When the Ga_Al defect (site 1 of 2) in Al4Hf2ZrC6 in R-3m (substituted fraction x = 1/16) is calculated with r2SCAN+SOC, the N(E) within ~0.4 eV of E_F is 0.118 states/eV per atom.
When the (110) surface of Ti4NbCN4 in I4/mmm (8.5 Å slab) is calculated with HSE06, the N(E) within ~0.2 eV of E_F is 0.295 states/eV per atom.
When the (010) surface of PbSnS2 in Pmmn (11.7 Å film) is calculated with PBEsol, the surface energy σ is 0.2 J/m^2.
When Co substituting for Al in RuAl2 in I4/mmm (1 in 32) is calculated with MACE-MPA-0 (machine-learned potential), the ΔE_sub is 1.4 eV.
We ran rev-vdW-DF2 on the Ta_Ti defect (next to 4 Cu and 4 Ru) in Ti4Ru3Cu in Pmmm (substituted fraction x = 1/16) (remark: doubtful: it includes the strain energy of another functional's geometry) and found that its ΔE_sub is 0.5 eV.
When the (10-10) surface of ScAl2 in P6_3/mmc (9.2 Å slab) is calculated with optB88-vdW, the work function is 3.7 eV.
We ran PBEsol on the (11-20) surface of RuCo2Ni in P-6m2 (5.1 Å slab) and found that its surface energy σ is 3.0 J/m^2.
We ran r2SCAN-L on Pt substituting for Pd in Sr2PdNiAs4 in Pm (1 in 4) (remark: doubtful: it includes the strain energy of another functional's geometry) and found that its ΔE_sub is -0.1 eV.
When the (11-20) surface of RbLiTeCl6 in P312 (9.9 Å slab) is calculated with mBEEF, the EA is 4.8 eV.
We ran r2SCAN+D3(BJ) on the (110) surface of MgPd5Al4 in P4/mmm (8.6 Å film) and found that its surface energy σ is 1.7 J/m^2.
When the (110) surface of YAlO3 in Pmc21 (11.8 Å film) is calculated with vdW-DF, the VBM depth below vacuum is 6.1 eV.
When the Au_Ni defect (6-fold site) in ZrNiAl in P-62m (with 11.1% gold) is calculated with r2SCAN, the N(E) within ~0.4 eV of E_F is 0.503 states/eV per atom.